First-principles data

According to r²SCAN, a Ga atom (bonded to 4 O; to 5 O without the defect; 3.41 Å from the defect) at interstitial H (charge -1; as H on metal; nearest metals Zn at 1.6 Å, In at 1.8 Å, In at 3.4 Å, In at 3.4 Å and Zn at 3.4 Å) in a-InGaZnO₄ model prepared by cooling at 3 K/ps (remark: such values missed their lab check; a learned potential made the glass; usually not the lowest form at this charge; includes a lasting rearrangement of the glass) has a quadrupole coupling C_Q of ⁷¹Ga of 19.2 MHz and a field-gradient asymmetry η of 0.35.
According to PBEsol ΔSCF on r²SCAN+rVV10 geometries, a Si atom (in C5H15N2Si; bonded to 2 N and C, and to N of the surface) of the adsorbed product of the step N-H* + SiMe2(NMe2)2 → N-SiMe(NMe2)2* + CH4 on β-Si₃N₄ (0001) facet functionalized with NH₂ at 6.0/nm² and NH at 6.0/nm² (θ = 0.67 nm⁻²) (remark: not checked against measurements; the product may have lower forms) has a core-level Si 2p3/2 binding-energy shift (relative to Si bonded to 2 N and 2 C in gaseous SiMe2(NMe2)2) of -0.98 eV.